Calculated properties

crystal & case & functional & remark & result \\
\hline
gaseous MoCl3(OtBu) & name: (tert-butoxo)trichloromolybdenum & binary-encounter-Bethe (BEB) theory on Hartree-Fock orbitals with an ωB97M-V threshold & not checked against measurements; Hartree-Fock's electronic state may differ from DFT's & maximum total ionisation cross section by electron impact 23.8 Å²; electron energy at which the ionization cross section peaks 78 eV \\
gaseous Ga(OH) & name: hydroxogallium & binary-encounter-Bethe (BEB) theory on Hartree-Fock orbitals with an ωB97M-V threshold & not checked against measurements & maximum total ionisation cross section by electron impact 4.91 Å²; electron energy at which the ionization cross section peaks 81 eV \\
gaseous Hf(OMe)4(PH3) & name: tetramethoxo(phosphine)hafnium & binary-encounter-Bethe (BEB) theory on Hartree-Fock orbitals with an ωB97M-V threshold & not checked against measurements; Hartree-Fock's electronic state may differ from DFT's & maximum total ionisation cross section by electron impact 25.5 Å²; electron energy at which the ionization cross section peaks 82 eV \\
gaseous AsH2(NMe2) & name: (dimethylamino)arsine & binary-encounter-Bethe (BEB) theory on Hartree-Fock orbitals with an ωB97M-V threshold & not checked against measurements & maximum total ionisation cross section by electron impact 12.4 Å²; electron energy at which the ionization cross section peaks 70 eV \\
gaseous CH2(SiMe3)2 & name: bis(trimethylsilyl)methane & binary-encounter-Bethe (BEB) theory on Hartree-Fock orbitals with an ωB97M-V threshold & - & maximum total ionisation cross section by electron impact 26.4 Å² \\
gaseous CuCp(PMe3) & name: (cyclopentadienyl)(trimethylphosphine)copper & binary-encounter-Bethe (BEB) theory on Hartree-Fock orbitals with an ωB97M-V threshold & not checked against measurements; Hartree-Fock's electronic state may differ from DFT's & maximum total ionisation cross section by electron impact 24.9 Å²; electron energy at which the ionization cross section peaks 82 eV \\
gaseous MoCpH & name: (cyclopentadienyl)hydridomolybdenum & binary-encounter-Bethe (BEB) theory on Hartree-Fock orbitals with an ωB97M-V threshold & not checked against measurements; Hartree-Fock's electronic state may differ from DFT's; a ground state's spin is unsure & maximum total ionisation cross section by electron impact 16.8 Å²; electron energy at which the ionization cross section peaks 70 eV \\
gaseous Mo(CO)(NO) & name: carbonyl(nitrosyl)molybdenum & binary-encounter-Bethe (BEB) theory on Hartree-Fock orbitals with an ωB97M-V threshold & not checked against measurements; its ionization threshold is unsure; Hartree-Fock's electronic state may differ from DFT's; a ground state's spin is unsure & maximum total ionisation cross section by electron impact 10.8 Å²; electron energy at which the ionization cross section peaks 84 eV \\
gaseous LaMe2 & name: dimethyllanthanum & binary-encounter-Bethe (BEB) theory on Hartree-Fock orbitals with an ωB97M-V threshold & not checked against measurements; Hartree-Fock's electronic state may differ from DFT's & maximum total ionisation cross section by electron impact 13.7 Å²; electron energy at which the ionization cross section peaks 58 eV \\
gaseous SiHF2Br & name: bromodifluorosilane & binary-encounter-Bethe (BEB) theory on Hartree-Fock orbitals with an ωB97M-V threshold & not checked against measurements & maximum total ionisation cross section by electron impact 8.03 Å²; electron energy at which the ionization cross section peaks 82 eV \\
gaseous BiF4 & name: bismuth tetrafluoride & binary-encounter-Bethe (BEB) theory on Hartree-Fock orbitals with an ωB97M-V threshold & not checked against measurements; its ionization threshold is unsure & maximum total ionisation cross section by electron impact 6.84 Å²; electron energy at which the ionization cross section peaks 115 eV \\
gaseous Nb(NtBu)F2 & name: (tert-butylimido)difluoroniobium & binary-encounter-Bethe (BEB) theory on Hartree-Fock orbitals with an ωB97M-V threshold & not checked against measurements; Hartree-Fock's electronic state may differ from DFT's & maximum total ionisation cross section by electron impact 17.7 Å²; electron energy at which the ionization cross section peaks 86 eV \\